compound & symmetry & system & functional & result \\
\hline
orthorhombic FeCo$_6$Ni$_2$ & No. 71 & (010)-oriented surface, 11.0 Å thick & DFT-PBEsol & magnetic moment 1.56 μB/atom \\
hexagonal Ti$_4$GaSn & No. 187 & (11$\bar{2}$0)-oriented surface, 4.6 Å thick & DFT-PBEsol & work function 4.32 eV \\